Computed values

When the barium copper arsenide BaCuAs in P6<sub>3</sub>/mmc (DFT-r2SCAN optimised crystal structure) is calculated with GGA-PBEsol (remark: without dispersion, so weakly bound layers or chains may lie too far apart; it has a gap, or nearly one, in some functional, so may be no metal), the product ρλ of resistivity and mean free path (constant mean free path, along a) is 96.2 ×10⁻¹⁶ Ω m², the product ρλ of resistivity and mean free path (constant mean free path, along c) is 202 ×10⁻¹⁶ Ω m² and the product ρλ of resistivity and mean free path (constant mean free path, from the conductivity's mean over directions) is 117 ×10⁻¹⁶ Ω m².

We ran HSE06 hybrid DFT on NiAs-type AuSn (remark: not checked against measurements) and found that its product ρλ of resistivity and mean free path (constant mean free path, along a) is 10.4 ×10⁻¹⁶ Ω m², its product ρλ of resistivity and mean free path (constant mean free path, along c) is 12.3 ×10⁻¹⁶ Ω m² and its product ρλ of resistivity and mean free path (constant mean free path, averaged over directions) is 11.0 ×10⁻¹⁶ Ω m².